With DFT-r2SCAN, we obtain for a complex of hydrogen in an interstitial position and a niobium dopant on a hafnium site in monoclinic HfO2 (in the q = 0 charge state) a partial charge q from Bader analysis of one O atom 1.9 Å away from the defect center, the lower in signed value of 2 types there of -1.31 e, a 2-atom average QTAIM charge for the higher-valued of 2 kinds of O site 1.9 Å from the defect centre of -1.24 e, an O Bader charge (one atom, 2.1 Å from the defect center) of -1.32 e, an O Bader charge (one atom, 2.8 Å from the defect center) of -1.26 e, a Hf Bader charge (one atom, 2.8 Å from the defect center) of 2.65 e and a q_Bader(O) averaged over 2 atoms 2.9 Å from the defect center of -1.33 e.

With r2SCAN on r2SCAN+rVV10 geometries, we obtain for a surface O atom (bonded to 2 La, and to Zr of the adsorbate; 0.2 Å below the adsorbate-free surface's top heavy atom) beside the adsorbed product of the step O-H* + Zr(NEtMe)4 → O-Zr(NEtMe)3* + HNEtMe on hydroxylated hexagonal La2O3(0001) with a surface OH concentration of 10.0 × 10¹⁴ cm⁻² (surface coverage 0.83 nm⁻²) (remark: one of several forms of this termination; the surface is metastable, as it has a lower form; the product may have lower forms; a little less sure, as it converged slowly) a Bader atomic charge q(O) in the core-hole final state, hole charge counted of -0.80 e.